{"compound": "LiScS2", "space_group": "R-3m", "system": "(0001) surface, ending in half a plane of Li over S, from the bulk band edges", "method": "r2SCAN", "ionization potential [eV]": 4.4}
{"compound": "C2H3KS3(001) slab", "space_group": "P2_1/c", "system": "terminated by H over S, from the bulk band edges", "method": "HSE06", "ionization potential [eV]": 5.8}
{"compound": "Ca2NO3P(100) slab", "space_group": "Pnma", "system": "terminated by O over Ca, from the bulk band edges", "method": "HSE06", "ionization potential [eV]": 4.5}
{"compound": "FMnSbSr(101) slab", "space_group": "P4/nmm", "system": "terminated by Sr over MnF, from the bulk band edges", "method": "r2SCAN", "ionization potential [eV]": 2.9}
{"compound": "Ge7Si25(110) slab", "space_group": "P1", "system": "terminated by Ge4Si4 over GeSi7, from the bulk band edges", "method": "HSE06", "ionization potential [eV]": 5.0}
{"compound": "Sr3Al2Bi4", "space_group": "C2/c", "system": "(100) surface, ending in half a plane of Sr over Bi, from the bulk band edges", "method": "r²SCAN+rVV10", "ionization potential [eV]": 2.1}
{"compound": "monoclinic monocalcium gallate(100) slab", "system": "terminated by half a layer of Ca over O, from the bulk band edges", "method": "r2SCAN", "ionization potential [eV]": 6.2}
{"compound": "Al4BaO7(100) slab", "space_group": "Pmn2_1", "system": "terminated by BaO over Al, from the bulk band edges", "method": "HSE06", "ionization potential [eV]": 6.6}
{"compound": "TlP5 (thallium pentaphosphide)", "space_group": "Pmc2_1", "system": "(010) face, terminated by Tl over P, from the bulk band edges", "method": "r2SCAN", "ionization potential [eV]": 4.8}
{"compound": "AlVO4 (aluminum orthovanadate)", "space_group": "C222_1", "system": "(110) face, terminated by O over AlVO2, from the bulk band edges", "method": "r2SCAN", "ionization potential [eV]": 8.8}
{"compound": "SrP2O6", "space_group": "P21/c", "system": "(010) surface, ending in O over PO, O, O and P, from the bulk band edges", "method": "r2SCAN", "ionization potential [eV]": 10.3}
{"compound": "La4Ti3O12", "space_group": "R-3", "system": "(10-11) surface, ending in O over Ti, from the bulk band edges", "method": "HSE06", "ionization potential [eV]": 7.2}
{"compound": "GaIrS(011) slab", "space_group": "Pmn2_1", "system": "terminated by Ga over S, from the bulk band edges", "method": "HSE06", "ionization potential [eV]": 5.8}
{"compound": "CaSnSr(001) slab", "space_group": "Pnma", "system": "terminated by Sr over Sn, from the bulk band edges", "method": "HSE06", "ionization potential [eV]": 2.7}
{"compound": "LaI3", "space_group": "Cmcm", "system": "(001) surface, ending in I over LaI, from the bulk band edges", "method": "r²SCAN+rVV10", "ionization potential [eV]": 6.4}
{"compound": "beta2-F6Na2Th(10-10) slab", "system": "terminated by F over Na, from the bulk band edges", "method": "r2SCAN", "ionization potential [eV]": 8.3}